Simulation summary

Q: What does DFT-HSE06 give for V2MgCaO7 [C2]?
A: The avg. NN distance at the Mg site (6 neighbors) is 2.126 Å.

Q: What does DFT-PBEsol give for MgSb4 [P21/c]?
A: The avg. NN distance at the Mg site (6 neighbors) is 2.985 Å.

Q: What does DFT-r2SCAN give for MgPb2SnTe3S [Pm]?
A: The avg. NN distance at the Mg site (6 neighbors) is 3.030 Å.